{"compound": "SnSr2SeS3", "space_group": "Ama2, no. 40", "method": "r2SCAN+rVV10 and r2SCAN", "C11 [GPa]": 53.0, "C12 [GPa]": 24.1, "C13 [GPa]": 32.3, "C22 [GPa]": 47.0, "C23 [GPa]": 12.6, "C33 [GPa]": 76.8}
{"compound": "Na6ZnS4", "space_group": "P63mc", "method": "DFT (r2SCAN)", "remark": "signs depend on the cell's orientation", "electronic contribution to the Pockels coefficient r33 [pm/V]": -1.52, "electronic contribution to the Pockels coefficient r13 [pm/V]": 0.34, "electronic contribution to the Pockels coefficient r51 [pm/V]": 0.33}
{"compound": "Ba2SrB2O6", "space_group": "C2/m, no. 12", "system": "at 300 K", "method": "DFT (r2SCAN)", "phononic part of the thermal conductivity [W/(m·K)]": 1.9, "phonon thermal conductivity of the isotopically pure crystal [W/(m·K)]": 1.9, "polycrystalline lattice thermal conductivity (100 nm grain size) [W/(m·K)]": 1.5, "lattice component of thermal diffusivity [mm²/s]": 0.95, "constant-volume volumetric heat capacity ρc_v [MJ/(m³ K)]": 2.00, "heat-capacity-weighted anharmonic linewidth (% of frequency)": 4.5}
{"compound": "olivine-type SmNaGeO4", "system": "at 600 K", "method": "DFT (r2SCAN)", "a-axis phonon thermal conductivity κph [W/(m·K)]": 1.7, "κph ∥ b [W/(m·K)]": 2.3, "c-axis lattice thermal conductivity [W/(m·K)]": 1.8}
{"compound": "Nb4Co2N", "space_group": "Fd-3m", "method": "DFT (r2SCAN)", "frequency-pressure slope of the highest phonon mode [cm-1/GPa]": 4.0, "mode Grüneisen parameter γ(ω_max)": 1.64, "min. Grüneisen γ (modes ≥ 50 cm-1)": 0.8, "bulk modulus B [GPa]": 230}
{"compound": "BaTeF6", "space_group": "Fdd2", "system": "Te 3d core level, reference: NiTe2, in space group 164", "method": "DFT (r2SCAN)", "binding energy with respect to the top of the valence band [eV]": 575.93, "binding energy shift ΔEB [eV]": 3.31, "initial-state BE shift [eV]": 0.12, "BE shift due to core-hole screening [eV]": 3.19}
{"compound": "γ-palladous chloride", "method": "r2SCAN+rVV10", "max. phonon frequency [cm⁻¹]": 347, "frequency of the uppermost LO branch as q → 0 [cm⁻¹]": 346, "DOS-weighted average phonon frequency ωav [cm⁻¹]": 196, "Debye temp. (from avg. phonon frequency) [K]": 376, "maximum phonon gap width Δω_max [cm⁻¹]": 33, "zero-point energy (ZPE) [meV per atom]": 36.5}
{"compound": "CaAu2SiTe4", "space_group": "I222", "method": "r2SCAN+rVV10", "V/N [A^3/atom]": 30.6}